## Ba<sub>3</sub>Bi<sub>2</sub>O<sub>8</sub> (barium bismuth oxide) (space group R-3m)
HSE06 results
HSE06 bulk modulus: 64 GPa
shear modulus (HSE06): 13 GPa
elastic modulus E at the HSE06 level: 36 GPa